Calculated properties

CuAu-ordered In0.5Ga0.5Sb in No. 115 | GGA-PBE | highest Γ-point phonon frequency of the simulation cell 192.6 cm-1 | E_mix (ref. InSb and GaSb, both F-43m) 15.27 meV/atom
TaTe4 in P4/mcc | DFT-LDA | highest Γ-point phonon frequency of the simulation cell 186.1 cm-1
ordered ZnTe0.25S0.75 in No. 215 | PBE+U+D3(BJ) | highest Γ-point phonon frequency of the simulation cell 292.0 cm-1 | E_mix (ref. ZnTe and ZnS, both F-43m) 48.98 meV/atom
Cs2LiSbI4Br2 in No. 6 | PET-OMat-S (machine-learned potential) | highest Γ-point phonon frequency of the simulation cell 294.4 cm-1
Cs2LiInCl6 in Fm-3m | GGA-PBEsol | highest Γ-point phonon frequency of the simulation cell 277.6 cm-1
SnSiGe2 in P3m1 | GFN1-xTB (tight binding) | highest Γ-point phonon frequency of the simulation cell 327.7 cm-1 | E_mix (ref. SnSi3 and SnGe3, both P3m1) -76.76 meV/atom
nickel tin lead sulfide Ni3SnPbS2 in No. 166 | r²SCAN (remark: doubtful: differences from other cells or methods may come from unequal k-meshes, smearings or other settings) | highest Γ-point phonon frequency of the simulation cell 369.3 cm-1
strontium titanate in No. 160 | rigid-ion Morse (force field) (remark: doubtful: this method may have relaxed the cell to another structure than the given one) | highest Γ-point phonon frequency of the simulation cell 858.3 cm-1
ordered Mg0.5Cd0.5O in No. 115 | MACE-MPA-0 (machine-learned potential) | highest Γ-point phonon frequency of the simulation cell 480.0 cm-1 | E_mix (ref. CdO and MgO, both F-43m) 5.453 meV/atom
Al2AsP in P-4m2 | GGA-PBEsol | highest Γ-point phonon frequency of the simulation cell 413.6 cm-1 | E_mix (ref. AlAs and AlP, both F-43m) 7.040 meV/atom
ordered Si0.5Sn0.125Ge0.375 in No. 215 | r²SCAN | highest Γ-point phonon frequency of the simulation cell 406.9 cm-1 | E_mix (ref. SiGe and SiSn, both F-43m) 33.52 meV/atom
scandium vanadium nickel nitride ScV2Ni2N5 in No. 65 | MACE-MPA-0 (machine-learned potential) | highest Γ-point phonon frequency of the simulation cell 821.0 cm-1
MgHg3SO3 in No. 156 | MACE-MPA-0 (machine-learned potential) | highest Γ-point phonon frequency of the simulation cell 517.7 cm-1
Hf2ZrTiWN5 in No. 44 | PET-OMat-S (machine-learned potential) | highest Γ-point phonon frequency of the simulation cell 571.9 cm-1
lithium tantalum niobium oxide Li2TaNbO6 in No. 107 | SevenNet-0 (machine-learned potential) | highest Γ-point phonon frequency of the simulation cell 933.6 cm-1
ordered Sc0.25Al0.75N in No. 221 | PET-OMat-S (machine-learned potential) | highest Γ-point phonon frequency of the simulation cell 694.5 cm-1 | E_mix (ref. ScN and AlN, both Fm-3m) 165.0 meV/atom
calcium ruthenium trioxide in No. 140 | MACE-MPA-0 (machine-learned potential) | highest Γ-point phonon frequency of the simulation cell 660.7 cm-1
BaSrNiWO6 in F-43m | r²SCAN | highest Γ-point phonon frequency of the simulation cell 831.8 cm-1 | maximum local spin moment 1.696 μ_B
lanthanum yttrium niobium oxide La2YNbO7 in No. 40 | SevenNet-0+D3(BJ) (machine-learned potential) | highest Γ-point phonon frequency of the simulation cell 782.0 cm-1
ZrTi3S7O in Cm | SevenNet-0+D3(BJ) (machine-learned potential) | highest Γ-point phonon frequency of the simulation cell 705.4 cm-1
ordered Hf0.5Ti0.5S3, 2D sheet | r²SCAN | highest Γ-point phonon frequency of the simulation cell 578.8 cm-1 | mixing energy relative to isostructural HfS3 and TiS3 sheets 9.940 meV/atom
Li4Cl3F in No. 221 | r2SCAN+D3(BJ)-ATM | highest Γ-point phonon frequency of the simulation cell 346.5 cm-1
hafnium molybdenum tungsten oxide Hf2MoWO10 in No. 6 | r²SCAN | highest Γ-point phonon frequency of the simulation cell 1036 cm-1
K2La2ZrSn3O12 in No. 107 | GGA-PBE | highest Γ-point phonon frequency of the simulation cell 781.8 cm-1